Calculated properties

[r2SCAN+rVV10] shorted metal-ferroelectric-metal structure of Pca2_1 Hf0.5Zr0.5O2(001) with W(110) as top and bottom electrodes, 8 cation planes thick, ordered alloy, bcc W strained to fit the film, abrupt single-domain model, polarization counted from cubic fluorite, with Mg in place of all the outermost cations and 1 O removed for each outermost cation at its top interface, polarized away from the top interface, at the interface that the polarization points toward (remark: not checked against measurements; the film became distorted at an interface): areal number density of film Hf to electrode W contacts = 15.1 per nm², minimum d(Hf–W) across the interface (film Hf, electrode W) = 2.87 Å, mean separation of film Hf and electrode W atoms in contact across the interface = 3.33 Å